First-principles data

When Hf2Co2Ni (Immm) is calculated with r²SCAN + spin-orbit coupling, the MAE density is 0.43 MJ/m³ and the E$_{MAE}$ is 0.10 meV per magnetic atom.